step from cyclo[CCHCH(O)CHCH]* and O* (initial state) to cyclo[CCCH(O)CHCH]* and OH* (final state) on the Ru(10-11) facet by harmonic transition-state theory on r²SCAN+rVV10//rev-vdW-DF2 (remark: the same calculation in rev-vdW-DF2 missed its lab check on barriers; the barrier may be too low, as DFT didn't follow the whole path) -> log10 of the forward rate constant in s⁻¹ at 200 °C, per site at unit coverages -4.7, log10 of the forward rate constant in s⁻¹ at 300 °C, per site at unit coverages -1.6, log10 of the forward rate constant in s⁻¹ at 400 °C, per site at unit coverages 0.6, log10 of the reverse reaction rate per site in s⁻¹ at unit coverages and 300 °C 5.1
elementary step *Al(CH3)3Cl + *MoO2Cl → *Al(CH3)2Cl + *MoO2(CH3)Cl on the Mo(321) surface by harmonic transition-state theory on r²SCAN+rVV10//rev-vdW-DF2 (remark: the same calculation in rev-vdW-DF2 missed its lab check on barriers; close to its periodic image, so may depend on the cell's size; the barrier may be far too high, as the path may not begin at the reactant's lowest pose; only an estimate, as no saddle converged) -> log10 of the forward rate constant in s⁻¹ at 200 °C, per site at unit coverages 10.6, log10 of the forward rate constant in s⁻¹ at 300 °C, per site at unit coverages 11.0, log10 of the forward rate constant in s⁻¹ at 400 °C, per site at unit coverages 11.2, log10 of the reverse reaction rate per site in s⁻¹ at unit coverages and 300 °C 2.9